DFT results

At the r2SCAN+rVV10 level, a surface O atom (bonded to 3 Hf, and to In of the adsorbate; 2.5 Å below the adsorbate-free surface's top heavy atom) beside intact adsorbed InMe3 on a-HfO2 with OH coverage of 6.7 nm⁻² (at a coverage of 0.84/nm²) (remark: one small patch, and a learned potential made the glass) shows a minimum O–Hf bond length of 2.17 Å, a longest O–Hf bond length of 2.31 Å and an O–In bond length to the adsorbate of 2.35 Å.